First-principles data

Formula, Space group, Case, Method, Remark, Result
bare AlN(11-20) surface, -, "reaction Ga(CH3)3(g) → Ga(CH3)2* + CH3* (dissociative adsorption; Ga(CH3)2 goes to the N atom and CH3 to the Al atom) at two bonded surface atoms (bare Al and bare N), 1.07 nm² surface cell", r2SCAN+rVV10, -, zero-point energy correction to the adsorption energy before reaction 0.09 eV
an O vacancy with added 2 F near the interface of amorphous SiO2 on amorphous InGaZnO4 (model 2), -, 6.6 Å into the amorphous InGaZnO4 from interface 1, r2SCAN, one site in one model; not checked against measurements, "dissociation energy into 2 separate interstitial F atoms 7.0 Å into amorphous InGaZnO4 (positive if bound), Fermi level at the conduction band minimum of amorphous InGaZnO4 3.40 eV"
[Pb(H2O)6]²⁺ + C2H7NO = [Pb(C2H7NO)(H2O)4]²⁺ + 2 H2O (aqueous), -, "ligand, in any protonation state: ethanolamine", PBE0-D3(BJ)/SMD//B3LYP-D4 with no outer waters, the same calculation in ωB97M-V/SMD missed its lab check; the method's mean absolute error on like measurements is 8.8 log units, base-10 logarithm of the binding constant K at 25 °C 6.2
H2 interstitial in amorphous InGaZnO4 with a low mass density of 5.24 g cm⁻³, -, "relative to H2 in the gas phase, Fermi level at the CBM, averaged over positions next to voids", HISS, a learned potential made the glass; not checked against measurements, formation energy of intact H2 in charge state 0 -0.05 eV
gaseous P(vinyl)3, -, name: trivinylphosphine, binary-encounter-Bethe (BEB) theory on Hartree-Fock orbitals with an ωB97M-V threshold, not checked against measurements, total electron impact ionisation cross-section at 70 eV 17.9 Å²; total electron impact ionisation cross-section at 100 eV 17.2 Å²; total electron impact ionisation cross-section at 200 eV 13.3 Å²; total electron impact ionisation cross-section at 500 eV 7.70 Å²; total electron impact ionisation cross-section at 1000 eV 4.63 Å²
"SiGe:Ga (F-43m, N_Ga = 7.3×10²⁰ cm⁻³, 3.12% of Ge sites)", -, "ordered alloy, neutral dopants in a periodic supercell, undoped r2SCAN lattice parameters, without SOC", TASK on r2SCAN geometries, not checked against measurements, "change in VBM energy due to doping, with the host atom cores as reference 0.115 eV; VBM spectral weight 97 %; gallium character of the valence band edge 3.6 %; EC(doped) − EC(undoped) with the host cores aligned 0.060 eV; conduction-band-edge spectral weight after doping 99 %; projection of the CBM state onto Ga 0.9 %"
CaSb2, P21/m, "r2SCAN structure, axes b < a < c", r2SCAN + Boltzmann transport with a constant relaxation time, "this method missed its lab check on Hall coefficients for a constant mean free path; without dispersion, so weakly bound layers or chains may lie too far apart; a component's sign depends on the scattering that is assumed; so anisotropic that a polycrystal's value can lie far from the mean", "low-field ordinary Hall constant at 295 K, averaged over field directions (positive if hole-like) 25.1 ×10⁻¹⁰ m³/C"
polar orthorhombic (Pca21) Hf0.5Zr0.5O2 with Lu on 6.25% of the cation sites and compensating vacancies on 1.56% of the O sites, -, "(111) film, +2% biaxial strain, one Hf15Zr15Lu2O63 SQS", r2SCAN, not checked against measurements, "average clamped static dielectric constant 26.8; through-thickness static dielectric constant at fixed strain 25.0; tr(ε∞)/3 4.79; ε11^S (static, a = long axis) 21.5; strain-clamped static dielectric constant εbb 28.3; εc at fixed strain (static, polar axis) 30.7"
RuAl (ruthenium aluminide), "Pm-3m, no. 221", Cu substituting for Ru at the unstable stacking fault for [001] slip on the (110) plane, PBEsol on r2SCAN geometries, "not checked against measurements; the reference site may not be converged; the straight path's top, though a path that relaxes sideways is lower", "ΔE_seg (site adjacent to the fault plane, nearest position, negative = segregation favored) 0.065 eV; minimum segregation energy among sites near the fault, negative if attractive 0.016 eV"
AlSb (aluminum antimonide), "F-43m, no. 216", "point defect Mg_Al, charge state -1, free-carrier scattering neglected", HSE06 (partly with r2SCAN force constants) + T-matrix and Boltzmann transport, the same calculation in r2SCAN missed its lab check on dopants that give free carriers; the defect's scattering is probably a little low, 300 K lattice thermal conductivity at a defect density of 1E17 cm-3 68.5 W/(m K); lattice thermal conductivity (LTC) with 1 × 10^18 defects/cm^3 at room temperature 67.7 W/(m K); κL at room temperature with 1 × 10¹⁹ defects/cm³ 60.9 W/(m K); lattice thermal conductivity (LTC) with 1 × 10^20 defects/cm^3 at room temperature 37.3 W/(m K); phonon thermal conductivity at room temperature and a defect density of 1 × 10²¹ cm⁻³ 14.8 W/(m K)
α-cristobalite SiO2(101) surface with a single-silanol density of 4.9 nm⁻², -, "reaction O-Hf(C5H5)(NMe2)2* + H → O-Hf(C5H5)(NMe2)* + HNMe2 (ligand's removal by a hydrogen atom; following O-H* + HfCp(NMe2)3 → O-Hf(C5H5)(NMe2)2* + HNMe2; the grafted Hf is bonded to one O of the surface), 1.63 nm² surface cell", transition-state theory on RPBE//r2SCAN+rVV10, not checked against measurements, log10 of the gas-surface reaction rate in s⁻¹ per free site at a reactant gas pressure of 1 Torr and 100 °C 5.5; log10 of the gas-surface reaction rate in s⁻¹ per free site at a reactant gas pressure of 1 Torr and 200 °C 5.4; log10 of the gas-surface reaction rate in s⁻¹ per free site at a reactant gas pressure of 1 Torr and 300 °C 5.3; log10 of the gas-surface reaction rate in s⁻¹ per free site at a reactant gas pressure of 1 Torr and 400 °C 5.2
formation of C2H2* and an adsorbed hydrogen atom from CH2CH* on silicon-terminated C49-type TiSi2(021) (Miller indices for a < c < b), -, -, harmonic transition-state theory on optB88-vdW//rev-vdW-DF2, the same calculation in rev-vdW-DF2 missed its lab check on barriers, "log10(k1/s⁻¹), forward step, T = 200 °C 5.6; log10(k1/s⁻¹), forward step, T = 300 °C 6.8; log10(k1/s⁻¹), forward step, T = 400 °C 7.7; lg(k_rev/s⁻¹) at 300 °C, site-normalised, unit coverages 7.9"
amorphous HfO2 with 6.7 OH per 100 Å² of surface, -, "reaction O-H* + MoCl5 → O-MoCl4* + HCl at a full inhibitor layer of (dimethylamino)trimethylsilane (bound by SiMe3(NMe2) + H* → SiC3H9* + C2H7N; 2.5 per nm²), less one molecule per cell,, 1.19 nm² supercell", r2SCAN+rVV10, "not checked against measurements; from a constrained structure, not a true saddle; one patch of a glass that a learned potential made; the true top may be higher", "apparent activation energy relative to the separated reactants -0.28 eV; activation barrier from the adsorbed state 1.96 eV; inhibitor-induced shift in transition-state energy (inhibited minus uninhibited surface, each at its best site) 1.66 eV"
amorphous In-Zn oxide (In:Zn = 1:5), -, "12 O atoms (those within 4 Å of the defect) at an O vacancy (charge +2; the missing O was bonded to 2 In and 2 Zn; nearest metals In at 1.8 Å, Zn at 2.2 Å, Zn at 2.5 Å, In at 2.9 Å and Zn at 3.2 Å)", r2SCAN, "not checked against measurements; a learned potential made the glass; without the cell's charged background, about 0.2 eV higher per unit of positive charge", "mean O 1s ΔBE (initial state, same atoms, defective minus defect-free) 0.02 eV"
the gas-phase dissociative ionization e⁻ + NO3 → NO2 + O⁺ + 2 e⁻, -, parent molecule: the neutral radical of the nitrato ligand, r2SCAN-D4//ωB97X-D3(BJ), not checked against measurements, thermochemical reaction threshold ΔE(0 K) 16.16 eV
Al3Sc (scandium trialuminide), "Pm-3m, no. 221", "self-supporting film (orientation (110), thickness 0.43 nm), 3 atomic layers thick, Al-terminated top and bottom, current in the [1-10] direction at 300 K", r2SCAN, "not checked against measurements; magnetic here, unlike the bulk, perhaps spuriously; functionals differ widely on its moments", conductance per unit width in the ballistic limit 3.05 G₀/nm; G_ballistic/A 0.544 ×10¹⁵ S/m²; bulk-normalized ballistic conductance per area 0.953; conductivity relative to bulk at the same constant relaxation time 0.852; majority-spin ballistic conductance fraction G_maj/(G_maj + G_min) 43 %
"Si(110), with one H on each top Si atom", -, -, r2SCAN on r2SCAN+rVV10 geometries, -, "optical dielectric constant ε∞ at the center of a thin slab, perpendicular to the surface 10.5"
clean Co(0001), -, "reaction MoCl5 → MoCl4* + Cl* at a full inhibitor layer of (dimethylamino)trimethylsilane (bound by SiMe3(NMe2) → SiC5H14N* + ½ H2; 2.0 per nm²), less one molecule per cell,, surface cell area 1.47 nm², p = 10 Pa", transition-state theory on optB88-vdW//r2SCAN+rVV10, "not checked against measurements; the product can fall back, so it assumes a further step that takes 1 s; with estimated vibrations", "log10 of the net rate per site in s⁻¹ at 250 °C, ignoring competing reactions -1.6; log10 of the net rate per site in s⁻¹ at 400 °C, ignoring competing reactions -1.3; log10 of the net rate per site in s⁻¹ at 550 °C, ignoring competing reactions -1.0"
elementary reaction TaNI2* + H* → TaNI* + HI* on ε-TaN(10-11) with N termination, -, -, RPBE//rev-vdW-DF2, "only an estimate, as no saddle converged", activation energy relative to the separately adsorbed reactants 2.41 eV
wurtzite GaN alloyed with Y at 33.3% of the cation sites, -, "uniform switching path through layered-hexagonal, (0001) film, ε_biax = 0%, one quasirandom Ga32Y16N48 cell", r2SCAN+rVV10, not checked against measurements, "transition-state energy for polarization switching, relative to the initial polar state 327.4 meV per formula unit; energy difference between the reversed and initial states at fixed dopant positions 0.2 meV per formula unit"
"amorphous mixed oxide of indium, gallium and zinc in the atomic proportions 5:1:6", -, "In atom (with a share of the trapped electrons; neighbours O at 2.16, 2.19 and 2.21 Å; nearest metal Zn at 2.64 Å; 3.49 Å from the defect) at interstitial H (charge -1; as a hydroxyl; nearest metals Zn at 2.4 Å, Zn at 2.5 Å, Zn at 2.5 Å, Ga at 2.7 Å and In at 2.8 Å)", HSE06 on r2SCAN geometries, "such values missed their lab check, which had only other elements; a learned potential made the glass; it may ionize in a larger cell; metals trap two of the electrons, and in HSE06 such forms are almost never as stable as charge +1; includes a lasting rearrangement of the glass", ¹¹⁵In NQCC (C_Q) -245 MHz; quadrupolar asymmetry parameter ηQ 0.56
zinc-blende GaAs, F-43m, Si on As's site, r2SCAN, -, QTAIM charge of the Si atom with the defect in the -1 charge state -0.20 e
Ir2P, Fm-3m, r2SCAN structure, HSE06 + Boltzmann transport with a constant relaxation time, the same calculation in r2SCAN missed its lab check on Hall coefficients for a constant mean free path; the lattice has imaginary phonons at 295 K in one or more functionals, initial slope dρ_H/dB of the ordinary Hall resistivity at 295 K (negative if electron-like) 1.64 ×10⁻¹⁰ m³/C
electron-impact fragmentation of SiF2BrI gas into the cation SiFBrI⁺ and the atomic anion F⁻, -, -, PBE0-D3(BJ)//ωB97X-D3(BJ), not checked against measurements, thermochemical reaction threshold ΔE(0 K) 10.85 eV